According to r²SCAN, a neutral Zr-on-Pt antisite in Zr2PtGa3 [P63/mmc] (36-atom cell, from the pure elements) has a defect formation energy of 2.30 eV.
At the r2SCAN+rVV10 level, a neutral germanium-on-palladium antisite defect in tetragonal WPdNi$_2$Ge$_2$ [P4mm, tetragonal] (24-atom supercell, referenced to the pure elements) shows a defect formation energy of 1.45 eV.